[r2SCAN+rVV10] Rb2Sc2Sb2S (I4/mmm): imaginary part of the interband dielectric function at 0.5 eV = 1.7, imaginary part of the interband dielectric function at 0.75 eV = 2.7, imaginary part of the interband dielectric function at 1 eV = 3.4, imaginary part of the interband dielectric function at 1.25 eV = 6.2, imaginary part of the interband dielectric function at 1.5 eV = 7.1, imaginary part of the interband dielectric function at 2 eV = 6.3
[r²SCAN] tetragonal Y5Ir4Cu (P4/mmm): mean net atomic charge of Y from Bader analysis = 1.67 e, mean net atomic charge of Ir from Bader analysis = -1.78 e, mean net atomic charge of Cu from Bader analysis = -1.22 e
[r²SCAN] orthorhombic HoRu2SiC (Cmcm): principal component of the electric field gradient at the carbon site = -2.86 ×10²¹ V/m², C quadrupolar asymmetry parameter η_Q = 0.29
[r²SCAN] trigonal BaTaTeO6 (P-31c): formation enthalpy = -2.35 eV atom⁻¹
[r²SCAN] Ta6W5Al (Immm): real part of the dielectric function at 633 nm = -0.60, dielectric loss factor ε″ at 633 nm wavelength = 27
[r²SCAN] orthorhombic TiBiSb (Fmmm): DOS(E_F) (with SOC) = 0.31 per eV per atom
[r²SCAN] orthorhombic Mo2RuB2 (Pnnm): minimum B–B interatomic distance = 1.86 Å, closest Ru–B contact distance = 2.17 Å, closest Mo–B contact distance = 2.28 Å
[HSE06] CsUF6 (R-3): computed minimum direct energy gap = 4.33 eV
[r²SCAN] Hf4RuRh3 (I4/mmm): imaginary part of the interband dielectric function at 0.5 eV = 82, imaginary part of the interband dielectric function at 0.75 eV = 34, imaginary part of the interband dielectric function at 1 eV = 17, imaginary part of the interband dielectric function at 1.25 eV = 13, imaginary part of the interband dielectric function at 1.5 eV = 13, imaginary part of the interband dielectric function at 2 eV = 11
[r²SCAN] CeY3Ru3 (R3m): principal component of the electric field gradient at the yttrium site = 7.93 ×10²¹ V/m², Y quadrupolar asymmetry parameter η_Q = 0.43, principal component of the electric field gradient at the ruthenium site = 11.6 ×10²¹ V/m², Ru quadrupolar asymmetry parameter η_Q = 0.29, absolute value of the nuclear quadrupole coupling constant of ruthenium = 129 MHz, highest Ru NQR frequency = 38.2 MHz
[r²SCAN] hexagonal Y2Co3Ga (P63/mmc): product of resistivity and electron mean free path along the least favourable axis = 49.4 ×10⁻¹⁶ Ω m², current spin polarization = 20 %
[r2SCAN+U] Ce4Pu3O12 (P-1): Pu 5f orbital occupancy per atom = 4.9, E_F-referenced center of mass of the occupied Pu 5f partial DOS = -2.18 eV, O 2p orbital occupancy per atom = 4.7, E_F-referenced center of mass of the occupied O 2p partial DOS = -4.07 eV